Simulation summary

CdMgSeS (R3m) | r2SCAN+rVV10 | mean onsite force constant of the magnesium atoms 96 N/m | mean onsite force constant of the cadmium atoms 103 N/m | mean onsite force constant of the selenium atoms 130 N/m | mean onsite force constant of the sulfur atoms 114 N/m
ZnCu2GeTe4 (I-4) | r2SCAN+rVV10 | mean onsite force constant of the copper atoms 74 N/m | mean onsite force constant of the zinc atoms 91 N/m | mean onsite force constant of the germanium atoms 150 N/m | mean onsite force constant of the tellurium atoms 130 N/m
CdAl4As4S (R3m) | r2SCAN | mean onsite force constant of the cadmium atoms 94 N/m | mean onsite force constant of the aluminum atoms 162 N/m | mean onsite force constant of the arsenic atoms 174 N/m | mean onsite force constant of the sulfur atoms 139 N/m
Cu2ZnGeSe2S2 (Pmn21) | r2SCAN | mean onsite force constant of the copper atoms 66 N/m | mean onsite force constant of the zinc atoms 98 N/m | mean onsite force constant of the germanium atoms 213 N/m | mean onsite force constant of the selenium atoms 143 N/m | mean onsite force constant of the sulfur atoms 154 N/m
InLaBa2S5 (Cmc2_1) | r2SCAN+rVV10 | mean onsite force constant of the barium atoms 74 N/m | mean onsite force constant of the lanthanum atoms 136 N/m | mean onsite force constant of the indium atoms 142 N/m | mean onsite force constant of the sulfur atoms 91 N/m
SrS2O7 (P-1) | r2SCAN | mean onsite force constant of the strontium atoms 118 N/m | mean onsite force constant of the sulfur atoms 1273 N/m | mean onsite force constant of the oxygen atoms 389 N/m
Rb2CuBr2Cl2 (Cmce) | r2SCAN+rVV10 | mean onsite force constant of the rubidium atoms 30 N/m | mean onsite force constant of the copper atoms 103 N/m | mean onsite force constant of the bromine atoms 43 N/m | mean onsite force constant of the chlorine atoms 67 N/m
ZrP2O6F2 (P-3m1) | r2SCAN+rVV10 | mean onsite force constant of the zirconium atoms 413 N/m | mean onsite force constant of the phosphorus atoms 1078 N/m | mean onsite force constant of the oxygen atoms 378 N/m | mean onsite force constant of the fluorine atoms 249 N/m
V3Ta2Si (P6_3/mmc) | r2SCAN | mean onsite force constant of the tantalum atoms 172 N/m | mean onsite force constant of the vanadium atoms 182 N/m | mean onsite force constant of the silicon atoms 161 N/m
Sm2SiO4Te (Pbcm) | r2SCAN | mean onsite force constant of the samarium atoms 164 N/m | mean onsite force constant of the silicon atoms 694 N/m | mean onsite force constant of the oxygen atoms 261 N/m | mean onsite force constant of the tellurium atoms 104 N/m
CuYSe2 (C2/m) | r2SCAN | mean onsite force constant of the yttrium atoms 118 N/m | mean onsite force constant of the copper atoms 52 N/m | mean onsite force constant of the selenium atoms 112 N/m
MoO3 (P6_3) | r2SCAN | mean onsite force constant of the molybdenum atoms 704 N/m | mean onsite force constant of the oxygen atoms 261 N/m
In2PdCa (Cmcm) | r2SCAN | mean onsite force constant of the calcium atoms 56 N/m | mean onsite force constant of the palladium atoms 89 N/m | mean onsite force constant of the indium atoms 84 N/m
TaRu3 (Pm-3m) | r2SCAN | mean onsite force constant of the tantalum atoms 151 N/m | mean onsite force constant of the ruthenium atoms 162 N/m
Sm2O2Se (P-3m1) | r2SCAN | mean onsite force constant of the samarium atoms 203 N/m | mean onsite force constant of the oxygen atoms 151 N/m | mean onsite force constant of the selenium atoms 109 N/m
Ga5P3Te2S (Pmm2) | r2SCAN | mean onsite force constant of the gallium atoms 155 N/m | mean onsite force constant of the phosphorus atoms 187 N/m | mean onsite force constant of the tellurium atoms 133 N/m | mean onsite force constant of the sulfur atoms 123 N/m